Task: estimate the ωB97M-V//ωB97X-D3(BJ) result for gaseous Rh(MeCp)2 (name: bis(methylcyclopentadienyl)rhodium) (remark: not checked against measurements; a ground state's spin is unsure).
Answer: adiabatic electron affinity EA_ad 0.21 eV and E(neutral) − E(anion) at the anion's equilibrium geometry 0.92 eV

Task: estimate the r2SCAN+rVV10 on rescaled rev-vdW-DF2 geometries result for one O atom filling a monovacancy 2.3 Å beneath the Ru(10-11) surface (O displaced from the lattice site after relaxation) (remark: the same calculation in rev-vdW-DF2 missed its lab check on pure metals; metastable, as the impurity lies over 1 eV lower away from the site).
Answer: O-for-Ru substitutional energy with μ(O) = E(H<sub>2</sub>O, gas) − E(H<sub>2</sub>, gas) and μ(Ru) = E(solid Ru) per atom 3.87 eV and E<sub>seg</sub> (vs. equivalent site 4.4 Å deep, negative when this site is preferred) 0.00 eV

Q: What does RPBE//rev-vdW-DF2 give for the reaction SiH2Cl2* → SiH2Cl* + Cl* on Ni/Si-terminated NiSi(111) precovered with 1.9 acac per nm² (1.54 nm² cell, acac: acetylacetonate) (remark: it binds differently on the clean surface; the clean surface's cell may differ in width; the clean surface's value is doubtful)?
A: The ΔΔE_TS (covered − clean, each vs. gas phase) is 0.01 eV.

Q: What does DD-r2SCAN give for a W substitutional (WSi) in silicon-I (lowest formation energy configuration for each q)?
A: The minimum principal component of the elastic dipole tensor, charge state -1, Fermi level at the valence band maximum (positive for expansion) is 2.1 eV, the second-largest principal value of the elastic dipole tensor P<sub>ij</sub> at q = -1 with the Fermi level at the valence band edge (positive sign for expansion) is 2.1 eV and the maximum principal elastic dipole, charge -1, E<sub>F</sub> − E<sub>VBM</sub> = 0 (positive for expansion) is 4.6 eV.

Q: What does r²SCAN give for an In atom (bonded to 5 O; 3.38 Å from the defect) at interstitial H (charge -1; as a hydroxyl; nearest metals Zn at 2.4 Å, Ga at 2.5 Å, In at 2.5 Å, In at 2.8 Å and Ga at 3.2 Å) in reduced-density amorphous InGaZnO<sub>4</sub> (ρ = 5.53 g cm⁻³) (remark: not checked against measurements; a learned potential made the glass; metals trap two of the electrons, and in HSE06 such forms are almost never as stable as charge +1; includes a lasting rearrangement of the glass; without the cell's charged background, about 0.2 eV higher per unit of positive charge; with the core hole its sign may differ)?
A: The In 1s XPS binding energy shift (initial-state approximation) referenced to the mean of all In sites in the defect-free film is -0.21 eV and the defect-induced initial-state shift in the In 1s binding energy of the same atom is -0.15 eV.

Q: What does RPBE//r2SCAN+rVV10 give for the reaction H* + H* → H2(g) (recombinative desorption) at the two atoms of one dimer (Si-H and Ge-H) on otherwise Cl-passivated Si(001)-2×1 surface (surface supercell of 2.36 nm²) (remark: not checked against measurements; other bonds change too; the surface rearranged as it relaxed)?
A: The reaction energy including product desorption is 1.39 eV, the reaction energy to the adsorbed products, before desorption is 1.42 eV and the product desorption energy is -0.03 eV.

Task: estimate the HSE06 ΔSCF on r2SCAN+rVV10 geometries result for a surface Zr atom (bonded to 6 O, and to O of the adsorbate; 1.3 Å below the adsorbate-free surface's top heavy atom) beside the adsorbed product of the step O-Zr(NMe2)3* + H2O → O-Zr(NMe2)2(OH)* + HNMe2 (earlier: Zr(NMe2)4 binds at O-H and loses NMe2 as HNMe2) on hydroxylated (-111) surface of monoclinic ZrO<sub>2</sub> with 4.5 bridging OH groups per nm² (adsorbed at a surface density of 0.75 × 10¹⁴ per cm²) (remark: its lab check passed, but had no case like this; the product may have lower forms; less sure for a transition metal in a compound).
Answer: Zr 3d5/2 core-level shift with respect to the substrate line 0.32 eV

Q: What does BEEF-vdW on rev-vdW-DF2 geometries give for an ordered monolayer of the carboxylic acid C11H5F17O2 (R-COOH → RCOO* + H*, R = 1H,1H,2H,2H-perfluorodecyl, H* on a surface anion) on pristine (111) face of Cu<sub>2</sub>O (coverage 1.61 molecules nm⁻², 1 per surface cell) (remark: not checked against measurements; a non-stoichiometric surface may be more stable; protons moved, so the layer isn't quite the equation's product; includes a rearrangement of the surface; the reference surface relaxed to a lower form)?
A: The monolayer formation energy per molecule from the uncoated substrate and the vapor (negative values favorable) is -1.96 eV.